Simulation summary

formula, case, theory, remark, result
amorphous InGaZnO4 with 6.9 OH per nm², "reaction O-H* + Ru(EtCp)2 → O-Ru(EtCp)* + EtCpH (Ru(EtCp)2 = bis(ethylcyclopentadienyl)ruthenium) at a full inhibitor layer of butanethiol (bound by BuSH + OH* → C4H9S* + H2O; 5.2 per nm²), less one molecule per cell,, 1.16 nm² cell", r2SCAN+rVV10, not checked against measurements; one patch of a glass that a learned potential made; the reference layer relaxed to a lower form; the slab has a lower form, ΔE_r for non-interacting reactants going to non-interacting products 2.32 eV
amorphous SiO2 with 4.1 OH per nm², "reaction O-H* + Hf(NMe2)4 → O-Hf(NMe2)3* + HNMe2 (Hf(NMe2)4 = tetrakis(dimethylamido)hafnium) at a full inhibitor layer of methanesulfonic acid (bound by MeSO3H + OH* → CH3SO3* + H2O; 3.4 per nm²), less one molecule per cell,, 1.45 nm² cell", rev-vdW-DF2//r2SCAN+rVV10, not checked against measurements; one patch of a glass that a learned potential made; the slab has a lower form, ΔE_rxn (separated reactants → adsorbed products) -0.76 eV; ΔE_r for non-interacting reactants going to non-interacting products -0.45 eV
"W (110), bare", "reaction SiMe2Cl2 → SiC2H6* + Cl* + Cl* (in which further bonds part too; SiMe2Cl2 = dichlorodimethylsilane), 1.13 nm² cell", RPBE//r2SCAN+rVV10, not checked against measurements; other bonds change too, "energy change from isolated reactants to adsorbed products, surface annealed -1.54 eV"
BH2F* → BHF* + H* on Mo(111), -, RPBE//rev-vdW-DF2, not checked against measurements, reaction energy at infinite separation of the adsorbed species -0.21 eV
a-HfO2 with a surface OH coverage of 6.7 per nm², "reaction Hacac → acac* + H* (by O-H scission; Hacac = acetylacetone (enol)), 1.19 nm² cell", r2SCAN+rVV10, not checked against measurements; one patch of a glass that a learned potential made, ΔE_rxn (separated reactants → adsorbed products) -1.30 eV
borosilicate glass with four B to 15 Si (modelled as Si30B8O72), "reaction B-O + H2O → B-OH + H-O of one molecule with one B-O bond, at one 1.37 Å bond picked for a low transition state, with the attacked B bonded to 3 O, and the leaving O to 1 B and 1 Si at an angle of 124° to the bond", rev-vdW-DF2 on r2SCAN+rVV10 geometries, the same calculation in r2SCAN+rVV10 missed its lab check on reaction energies; the glass is a bond-switching model, "ΔE_rxn (vs. free molecule + empty glass, negative = favourable) -0.51 eV"
"hydroxylated m-ZrO2(-111), bridging OH coverage 4.5 nm⁻²", "reaction O-H* + Zr(NMe2)4 → O-Zr(NMe2)3* + HNMe2 (Zr(NMe2)4 = tetrakis(dimethylamido)zirconium) at a full inhibitor layer of acetic acid (bound by AcOH + OH* → C2H3O2* + H2O; 4.5 per nm²), less one molecule per cell,, 1.33 nm² cell", ωB97M-V//r2SCAN+rVV10, not checked against measurements, ΔE_rxn (separated reactants → adsorbed products) -2.02 eV; ΔE_r for non-interacting reactants going to non-interacting products -2.18 eV
"HCO* dissociation into CO* + H* on ScSi(010) (Sc/Si termination, c < a < b setting)", -, r2SCAN+rVV10//rev-vdW-DF2, not checked against measurements; the program warned about an electronic state, reaction energy at infinite separation of the adsorbed species 0.08 eV